First-principles data

In3Ga3Al2N8 in Cm, neutral In vacancy (site 3 of 3), 32-atom cell, from the pure elements by DFT (PBE) → formation energy 5.33 eV
B20 CoSi in P213, (001) surface, 4.4 Å film by DFT (PBE) → work function 4.61 eV; vs measured: CoSi (P213): work function = 4.87 eV (polycrystal)
Al$_3$In$_2$GaTe$_3$Se$_3$, ultrathin sheet by HSE06@PBE (remark: doubtful) → ionization energy 5.87 eV
Ba2Ag2CS in P-6m2, (11-20) surface, 6.4 Å film by DFT (LDA) (remark: doubtful: it includes the strain energy of another functional's geometry) → surface energy 0.70 J/m²
MnV in Pm$\bar{3}$m, (110) surface, 10.1 Å slab by DFT (PBE) (remark: doubtful: it includes the strain energy of another functional's geometry) → surface energy 3.13 J/m²
CoNiAlAs in Pmc2$_1$, (010) surface, 5.7 Å slab by DFT (LDA) → mean distance to the nearest neighbour 2.273 Å, distance between the film's outermost nuclei 4.461 Å, shortest distance between two atoms 2.227 Å
GeSb$_2$Te$_4$ in R3m, I$_\text{Te}$ (next to 3 Ge and 3 Sb), 25% I doping by DFT (LDA) → theoretical gap between filled and empty levels 0.000 eV
HfZrS2Se2 in P3m1, Br substituting for Se (next to 3 Hf), 1 in 8 by r2SCAN+rVV10 (remark: doubtful) → net spin moment of the cell 0.011 μB, largest spin moment on one atom 0.001 μB
VTaC2 in P4/mmm by SevenNet-l3i5 (machine-learned potential) → formation energy -0.49 eV per atom
In$_5$GaTe$_3$Se$_3$ in Cm, ultrathin sheet, 2-layer-thick film by PBEsol+D3 (remark: doubtful) → electron affinity 4.34 eV
indium gallium aluminum oxide InGaAl2O6 in Cm, Co at the Al position (6-fold site), 1/6 substitution by DFT (PBEsol) → lattice constant a 12.40 Å, lattice constant b 3.094 Å, lattice constant c 5.864 Å, mean distance from the doped site to its 6 nearest neighbours 2.071 Å, change in volume per atom 1.258 %
HfO$_2$, thin (001)-oriented layer, thickness ~13 Å, Se replacing the outermost O atoms by HSE06@PBE → theoretical smallest direct gap 3.363 eV